Simulation summary

| Formula | Space group | Case | Method | Remark | Result | observed |
|---|---|---|---|---|---|---|
| GeSi$_{3}$ | P3m1 | -0.8% uniaxial strain along [0001] | MACE-MPA-0 (machine-learned potential) | - | lowest optical phonon at the zone centre (negative if imaginary) 115.2 cm⁻¹ | - |
| Mn2HgCd | Fm-3m | - | LDA | - | density of states within about 0.2 eV of the Fermi level 0.548 states/eV per atom; mean Fermi velocity 4.520 10⁵ m/s; largest spin moment on one atom 4.101 μB | - |
| WHfCN | R3m | - | MACE-MPA-0 (machine-learned potential) | - | formation energy -0.8 eV/atom | - |
| SrMgS$_{2}$ | P4/mmm | on the lattice of SrMgSe2 | r2SCAN+rVV10 | - | calculated smallest direct gap 1.802 eV | - |
| TiTaAl6 | Cmmm | +3% biaxial strain in the (001) plane, other dimensions held | PET-MAD-S 1.6 (machine-learned potential) | - | energy relative to the unstrained cell 24.46 meV/atom; mean in-plane stress, positive in tension 7.832 GPa | - |
| YSc2AlN4 | Cm | - | PBE0 | - | calculated smallest direct gap 3.141 eV | - |
| NbWCo4 | F-43m | - | PBE | - | density of states within about 0.2 eV of the Fermi level 1.671 states/eV per atom; spin polarisation near the Fermi level -8.06 %; largest spin moment on one atom 0.202 μB | - |
| Ga$_{2}$AlInAsP$_{3}$ | Cm | - | LDA | - | calculated smallest direct gap 1.357 eV | - |
| WMoTe$_{4}$ | P-6m2 | +3% biaxial strain in the (0001) plane | optB88-vdW | - | energy relative to the unstrained cell 20.71 meV/atom; mean in-plane stress, positive in tension 3.847 GPa | - |
| ZrReS$_{4}$ | P-6m2 | - | PBE+D3(BJ) | - | lattice constant a 3.379 Å; lattice constant c 11.76 Å; density 5.795 g/cm³; mean distance to the nearest neighbour 2.476 Å; shortest distance from Zr to its first shell of neighbours 2.535 Å; longest distance from Zr to its first shell of neighbours 2.535 Å | - |
| GeBi$_{2}$Te$_{4}$ | - | 2D form, +2% biaxial strain in its plane | PBEsol | without LO-TO splitting | highest zone-center phonon 170 cm-1 | - |
| InAlSb$_{2}$ | P-4m2 | +1.5% biaxial strain in the (001) plane | HSE06 | - | calculated smallest direct gap 1.120 eV | - |
| K$_{3}$SbTe$_{4}$ | R3c | - | MACE-MPA-0 (machine-learned potential) | doubtful | volume 42 Å³/atom | - |
| Pb$_{2}$CuO$_{2}$Br | R-3m | - | PBEsol+U | - | hole mass (harmonic mean over directions) 1.044 m_e | - |
| HfGe2SiO8 | Pmmm | +1.5% uniaxial strain along [001], other dimensions held | PBEsol | doubtful | energy relative to the unstrained cell 3.187 meV/atom | - |
| GaAl$_{2}$AsSb$_{2}$ | Pm | - | PBE | - | volume 28 Å³/atom | - |
| Co$_{3}$Ni$_{3}$Cd$_{2}$C$_{2}$ | Pmmm | - | MACE-MPA-0 (machine-learned potential) | - | bulk modulus 163 GPa | - |
| PbCdTe$_{2}$ | P4/mmm | - | rVV10 | - | mean Fermi velocity 4.570 10⁵ m/s | - |
| cubic CsPbF$_{3}$ | - | - | HSE06 | - | calculated smallest direct gap 3.998 eV | - |
| Sb$_{2}$S$_{3}$ | - | 2D form, +2% biaxial strain in its plane | PBE | - | electron affinity 4.9 eV | - |
| CrFe$_{4}$B$_{2}$Si | I4/mcm | at 10 GPa | MACE-MPA-0 (machine-learned potential) | - | volume 9 Å³/atom | - |
| MgSnSb$_{2}$ | R3m | - | PBEsol | - | density of states within about 0.2 eV of the Fermi level 0.163 states/eV per atom; mean Fermi velocity 3.646 10⁵ m/s | - |
| Si3C5 | P-43m | - | GW (G0W0@PBE) | - | calculated band gap 2.2 eV | - |
| zinc-blende ZnS | F-43m | - | GW (G0W0@PBE) | - | calculated band gap 3.3 eV | band gap = 3.54 eV (sphalerite, 298 K) |